DFT results

With DFT-PBEsol, we obtain for CoNiSi$_4$ [R$\bar{3}$m] ((10$\bar{1}$0) biaxial strain, ε = +2%) an average DOS within approximately ±0.4 eV of the Fermi level of 0.220 states/eV per atom, a ΔE vs. the undeformed cell of 9.620 meV per atom and an average in-plane stress (tensile positive) of 5.883 GPa. With HSE06@PBE, we obtain for a 2D slab of Tl$_2$O (thallous oxide) (in-plane strain: -1.5%, biaxial) a calculated band gap of 1.37 eV.